Simulation summary

- amorphous InGaZnO4 of low density (5.24 g/cm³), Zn atom (bonded to 4 O; to 5 O without the defect; 2.24 Å from the defect) at an O vacancy holding one H (charge +1; as H on metal; the missing O was bonded to 2 In and 1 Zn; nearest metals In at 2.0 Å, In at 2.1 Å, Zn at 2.2 Å, Zn at 3.1 Å and Ga at 3.2 Å): r²SCAN (remark: such values missed their lab check; a learned potential made the glass) zinc-67 quadrupolar coupling C_Q 25.2 MHz, electric-field-gradient (EFG) asymmetry η 0.11
- α-SnO (space group P4/nmm), interstitial F, with the pure elements as reservoirs: r2SCAN+rVV10 with HSE06 band edges (remark: an unsure finite-size correction; a lower state may be missing; not checked against measurements) formation energy with the Fermi level at midgap -2.55 eV, lowest-formation-energy charge state at midgap 1 e
- Ru(CH3C(CH)C(CH2)CH3)(CO)3* → Ru(CO)3* + CH3C(CH)C(CH2)CH3* on Ru(0001): harmonic transition-state theory on RPBE//rev-vdW-DF2 log10(k_f/s⁻¹) at 200 °C 13.0, log10(k_f/s⁻¹) at 300 °C 13.1, log10(k_f/s⁻¹) at 400 °C 13.1, log10 of the backward rate constant in site⁻¹ s⁻¹ at 300 °C and unit coverages 9.1
- the aqueous cleavage of the Si-O bond of Si(SiH3)3-OH (a cluster model of silicon) by HF2⁻, 3 further explicit waters, etchant at 1 mol/L, associative path: ωB97M-V/C-PCM//B3LYP-D4 (remark: this method missed its lab check) overall free-energy barrier ΔG‡ (25 °C, largest climb from the reactants or any earlier minimum) 53.7 kJ/mol, log10 of the Eyring rate constant per bond (s⁻¹) at 25 °C and 1 M etchant 3.4
- one extra Zn atom in carbon-doped silicon oxide (SiCOH) with a 1:3 methyl-to-Si ratio, charge 0, mean over cells' lowest sites: r²SCAN (remark: not checked against measurements; the glass is a bond-switching model) E_sol (ref. bulk Zn) 1.40 eV, formation energy with μ_Zn set to the energy of an isolated Zn atom -0.07 eV
- surface reaction N(CH3)2(ads) + CH3OH(ads) → HN(CH3)2(ads) + CH3O(ads) on Mo(321): r2SCAN+rVV10//rev-vdW-DF2 (remark: not checked against measurements) reaction energy for separately adsorbed reactants and products -0.53 eV
- adsorbed RhCl(CO)2 on Rh(211): RPBE//rev-vdW-DF2 (remark: the same calculation in rev-vdW-DF2 missed its lab check on binding energies; some starts fell apart, so it may be short-lived) harmonic Gibbs free energy of adsorption at 10 Pa and 200 °C -1.29 eV, harmonic Gibbs free energy of adsorption at 10 Pa and 300 °C -1.02 eV, harmonic Gibbs free energy of adsorption at 10 Pa and 400 °C -0.75 eV
- alpha-quartz SiO2, nitrogen substituting for oxygen (N_O), in its lowest form at each charge: DD-r2SCAN (remark: not checked against measurements) charge-state -1 relaxation volume, Fermi level pinned to the valence band edge 4.5 Å³, relaxation volume at charge -1, Fermi level at the bottom of the conduction band -16.2 Å³, biaxial strain coefficient of the formation energy ((001) plane, tensile strain positive) in charge state -1, Fermi energy at the valence-band maximum -25 meV/%, strain derivative of the defect formation energy for uniaxial stress along [100] (tensile strain positive), charge state -1, E_F at the VBM, minimum over defect orientations -17 meV/%, strain coefficient of the formation energy (tension positive) for uniaxial loading along [100] with free lateral relaxation, most positive over orientations, charge -1, Fermi level at E_V -5 meV/%
- AlN (space group P63mc), I1 stacking fault on (0001), under 3% compressive strain along the plane's normal, counting the work against that constant stress, repeated every 51 Å: r²SCAN (remark: not checked against measurements) calculated band gap reduction 0.174 eV, VBM shift relative to the perfect crystal 0.030 eV, conduction band offset relative to the perfect crystal (positive upward) -0.144 eV
- 4H-SiC, pair made of oxygen substituting for carbon and a silicon vacancy (O_C–V_Si), 4H polytype, charge -1, spin 1/2, on the hexagonal site of C and the quasi-cubic site of Si, about C1 symmetry, nucleus: C with 3 Si at 1.83 to 1.84 Å, with the most spin: r2SCAN on HSE06 geometries site spin magnetisation (Voronoi-cell integration) 0.654 electrons
- the gas-phase dissociative electron attachment e⁻ + SnCl3(NMe2) → SnCl3⁻ + NMe2: ωB97M-V//ωB97X-D3(BJ) (remark: not checked against measurements) thermodynamic threshold energy at 0 K -1.61 eV
- amorphous Si3N4 surface with 4.3 NH2 nm⁻² and 4.3 NH nm⁻², reaction [C6H5S]* + HfCl4 → Cl* + [C6H5S]HfCl3 at a full inhibitor layer of benzenethiol (bound by PhSH + NH2* → C6H5S* + NH3; 3.4 per nm²), 1.16 nm² cell, gas at 10 Pa: transition-state theory on rev-vdW-DF2//r2SCAN+rVV10 (remark: not checked against measurements; its edge-sharing tetrahedra may be unusually reactive; one patch of a glass that a learned potential made; the slab has a lower form; with estimated vibrations) log10[k(250 °C)/s⁻¹] for the adsorbed precursor state reacting -8.5
- Cu(CH3N(CH3)CH2C(CH3)O)(dmap) adsorbed on Cu(111), dmap: 1-dimethylamino-2-propoxide: rev-vdW-DF2 shortest adsorbate-surface Cu-Cu bond length 2.42 angstrom, minimum bond length from adsorbed-species oxygen to surface copper 2.02 angstrom, max. C-C bond length (adsorbate) 1.53 angstrom, longest intra-adsorbate C-O bond length 1.43 angstrom, length of the Cu–N bond in the adsorbed state 2.12 angstrom, longest intra-adsorbate C-N bond length 1.48 angstrom
- an O vacancy near the interface of amorphous Al2O3 on amorphous In3GaZn2O8, 2.8 Å into the amorphous In3GaZn2O8 from interface 2, at a site bonded to 1 Ga + 1 In + 1 Zn: HISS (remark: one site in one model; shallow levels aren't counted; includes a wider rearrangement of the stack; a lower structure may be missing) equilibrium charge state over the entire bandgap of amorphous In3GaZn2O8 2 e
- gaseous CrCl4⁺, doublet, cation of: chromium tetrachloride: r2SCAN-D4//ωB97X-D3(BJ) E_el(quartet) − E_el(doublet) 1.08 eV
- diamond cubic Si (space group Fd-3m), Ni on Si's site, charge +1, spin 1/2, about C3v symmetry: PBEsol on HSE06 geometries (remark: sensitive to the k-mesh) total nickel spin population 0.23 electrons, total silicon spin population 0.77 electrons